{"formula": "Ta2Nb9", "sg": "C2/m", "case": "neutral Nb vacancy (site 4 of 5), 33-atom cell", "xc": "HSE", "D(E) averaged from about 0.4 eV below to about 0.4 eV above EF [states/eV per atom]": 1.131}
{"formula": "Ti4TaAl2C3", "sg": "R3m", "case": "Cl incorporated on the C sublattice (site 3 of 3), 1 in 12", "xc": "GGA-PBEsol", "D(E) averaged from about 0.4 eV below to about 0.4 eV above EF [states/eV per atom]": 0.375}
{"formula": "Hf3Si2", "sg": "P4/mbm", "xc": "HSE", "D(E) averaged from about 0.4 eV below to about 0.4 eV above EF [states/eV per atom]": 0.507}
{"formula": "A15 V3Pt", "sg": "Pm-3n", "case": "Pd substituting for V, 1 in 24", "xc": "GGA-PBEsol", "D(E) averaged from about 0.4 eV below to about 0.4 eV above EF [states/eV per atom]": 1.147}
{"formula": "Ti3O4", "sg": "Fmmm", "xc": "r²SCAN", "D(E) averaged from about 0.4 eV below to about 0.4 eV above EF [states/eV per atom]": 0.369}
{"formula": "La3GaO", "sg": "P4/mmm", "case": "neutral Ga vacancy, 25-atom cell", "xc": "HSE", "D(E) averaged from about 0.4 eV below to about 0.4 eV above EF [states/eV per atom]": 0.725}
{"formula": "Y5Rh2Au", "sg": "Fmmm", "case": "neutral Au-on-Y antisite defect (4-fold site), 32-atom cell", "xc": "HSE", "D(E) averaged from about 0.4 eV below to about 0.4 eV above EF [states/eV per atom]": 0.655}
{"formula": "YPt3P", "sg": "I4mm", "xc": "r²SCAN", "D(E) averaged from about 0.4 eV below to about 0.4 eV above EF [states/eV per atom]": 0.388}
{"formula": "Zr5N2", "sg": "P-1", "xc": "r²SCAN", "D(E) averaged from about 0.4 eV below to about 0.4 eV above EF [states/eV per atom]": 0.635}
{"formula": "HfNi2B2", "sg": "I4/mmm", "case": "Zr substituting for Hf, 1 in 5", "xc": "TASK", "D(E) averaged from about 0.4 eV below to about 0.4 eV above EF [states/eV per atom]": 0.490}
{"formula": "HfPd14Ag", "sg": "P4/mmm", "xc": "r²SCAN", "D(E) averaged from about 0.4 eV below to about 0.4 eV above EF [states/eV per atom]": 1.048}
{"formula": "RhPO5", "sg": "C2/c", "xc": "r²SCAN", "D(E) averaged from about 0.4 eV below to about 0.4 eV above EF [states/eV per atom]": 0.378, "spin polarisation in the vicinity of the Fermi level [%]": -27.88, "largest atomic spin magnetic moment [μ_B]": 0.558}